Simulation summary

Crystal  Space group  System  Theory  Remark  Result
ordered Cd0.5Hg0.5Te  P3m1  Cu_Cd defect (site 3 of 3), on 1 of 9 sublattice sites  mBEEF  doubtful: it includes the strain energy of another functional's geometry  substitutional energy 1.22 eV
Pd6SnSb2  P-62m  -  PET-OMat-S (machine-learned potential)  -  formation energy from the elements -0.47 eV per atom
RuO2  P4_2/mnm  -  PBEsol+DMFT  -  long-time d-shell moment in the paramagnet (maximum over sites) 0.680 Bohr magnetons; largest instantaneous d-shell moment m_inst 1.673 Bohr magnetons
V2W3N5  Cm  neutral N vacancy (site 4 of 5), 30-atom cell, from the pure elements  DFT-r2SCAN  -  defect formation energy 1.09 eV
ordered Ba0.25Sr0.75S  P4/mmm  v_S (q = 0) defect (next to 6 Sr), 32-site supercell, all Δμ = 0 relative to the elemental phases  DFT-PBEsol  -  defect formation energy 4.79 eV
Pb3Sn3S2Se4  P-3m1  (10-10) face, thickness t = 10.9 Å  DFT-HSE06  -  calculated minimum vertical band gap 0.869 eV
TiTa2V3C3  P3m1  -  DFT-PBEsol  -  average DOS within approximately ±0.4 eV of the Fermi level 0.658 states/eV per atom
Mg2Cd4Hg2AsTe7  P1  dopants on nearby sites  r²SCAN+D3(BJ)-ATM+SOC  doubtful: it includes the strain energy of another functional's geometry  pairwise interaction energy ΔE_int (positive = repulsive) 0.069 eV
CsCdBr2Cl  P4/mmm  -  DFT-PBEsol  -  V/N 31.2 A^3/atom
Ir4Co  -  (0001) film, ~11 Å slab cut parallel to {111} of the cubic parent structure, with Rh occupying the outermost Ir sites  DFT (LDA)  -  magnetization M 0.33 μB/atom
Cd2HfSnO6  R3  Li_i (q = 0) defect, 30-atom simulation cell  DFT-HSE06  -  calculated widest gap in the density of states around E_F 3.185 eV; calculated gap between the highest occupied and lowest unoccupied levels 0.000 eV
HNiOCl  P6_3mc  (11-20) face, thickness t = 8.3 Å  HISS  -  magnetization M 0.50 μB/atom
BaZn2Sb2  Pnma  (0 1 0) face, thickness t = 9.0 Å  DFT-HSE06  -  electron affinity χ 2.75 eV
Mo4Se7S  R3m  sheet, 2 layers  r²SCAN+D3(BJ)  doubtful  electron affinity χ 3.96 eV
Ru4Al3B2  P4/mmm  v_Al (q = 0) defect (next to 4 Al, 2 B and 8 Ru), 36-atom simulation cell  DFT-PBEsol  -  average DOS within approximately ±0.4 eV of the Fermi level 0.418 states/eV per atom
CoPSe  P2_1/c  (1 0 0) face, thickness t = 11.1 Å  r²SCAN+rVV10  -  calculated minimum vertical band gap 0.709 eV